Calculated properties

We ran transition-state theory on ωB97M-V//r2SCAN+rVV10 with a CCSD(T) cluster correction on the reaction GeH4(g) + H* → GeH3* + H2(g) (exchange with a surface group; the molecule's Ge atom gives one of its own H atoms to the leaving group, and takes the surface's) at a surface Si atom on H-passivated Si(001)-(2×1) with −1.5% biaxial in-plane strain (2.29 nm² cell) (remark: not checked against measurements; a lower path may exist) and found that its log10 of the rate in s⁻¹ per unoccupied site for gas-phase reactant at 1 Torr crossing the barrier at 400 °C is -10.2, its log10 of the rate in s⁻¹ per unoccupied site for gas-phase reactant at 1 Torr crossing the barrier at 600 °C is -6.6, its log10 of the rate in s⁻¹ per unoccupied site for gas-phase reactant at 1 Torr crossing the barrier at 800 °C is -4.3, its log10 of the rate in s⁻¹ per unoccupied site for gas-phase reactant at 1 Torr crossing the barrier at 1000 °C is -2.7 and its log k (base 10, s⁻¹) referenced to the adsorbed state, T = 400 °C is -2.7.
When the reaction O-H* + SiMeCl3 → O-SiMeCl2* + HCl (first ligand exchange) on (101) face of α-cristobalite (SiO2) bearing 4.9 single silanols (≡Si–OH) per square nanometre (1.63 nm² cell) is calculated with transition-state theory on HSE06-D3(BJ)//r2SCAN+rVV10 (remark: r2SCAN+rVV10 missed its lab check on barriers), the log10 of the gas-surface reaction rate per available site (s⁻¹) at a reactant partial pressure of 1 Torr and 100 °C is -4.6, the log10 of the gas-surface reaction rate per available site (s⁻¹) at a reactant partial pressure of 1 Torr and 200 °C is -3.6, the log10 of the gas-surface reaction rate per available site (s⁻¹) at a reactant partial pressure of 1 Torr and 300 °C is -2.9, the log10 of the gas-surface reaction rate per available site (s⁻¹) at a reactant partial pressure of 1 Torr and 400 °C is -2.4, the decadic logarithm of the unimolecular rate constant (s⁻¹) for reaction of the adsorbed complex at 100 °C is -0.4 and the decadic logarithm of the unimolecular rate constant (s⁻¹) for reaction of the adsorbed complex at 200 °C is 2.1.